First-principles data

- Cu3Au-type SnPt3: r2SCAN, from the Fermi surface average plasma frequency 2.36 eV
- rhombohedral Ir3RuB [No. 160]: r2SCAN, from the Fermi surface average plasma frequency 6.47 eV
- Zr3O [R-3c]: r2SCAN+rVV10, from the Fermi surface average plasma frequency 2.12 eV
- HfCuSiAs [P4/nmm]: r2SCAN+rVV10, from the Fermi surface average plasma frequency 3.58 eV